Computed values

| crystal | space group | case | theory | remark | substitutional energy [eV] |
|---|---|---|---|---|---|
| Sc10Sb3Te3 | P-62m | Cl substitutional on Te, 1 in 6 | r²SCAN | - | 0.9 |
| stannite-type Cu2HgSnTe4 | - | Br substitutional on Te, 1 in 16 | SOGGA | doubtful: it includes the strain energy of another functional's geometry | -0.1 |
| MgZnSiO4 | Pmc21 | Li substitutional on Mg, 1 in 4 | HSE06 | doubtful: it includes the strain energy of another functional's geometry | 3.5 |
| La2AgCu3Al4 | P-4m2 | Au substitutional on Ag, 1 in 4 | LDA | doubtful: it includes the strain energy of another functional's geometry | -1.0 |
| wurtz-kesterite Ag2ZnSiS4 | - | As substitutional on S (site 2 of 4), 1 in 16 | GGA-PBEsol | - | 2.0 |
| ordered GaTe0.5S0.5 | - | Cd substitutional on Ga (next to 1 Ga and 3 Te) in a sheet, 1 in 18 | MACE-MPA-0 (machine-learned potential) | - | 0.8 |
| Ta3MoN4 | P2/m | As substitutional on N (next to 1 Mo and 5 Ta), 1 in 16 | MS-PBEl | doubtful: it includes the strain energy of another functional's geometry | 4.3 |
| La2Pd3CuAl4 | P-4m2 | Ni substitutional on Pd (4-fold site), 1 in 12 | HSE06 | doubtful: it includes the strain energy of another functional's geometry | 1.1 |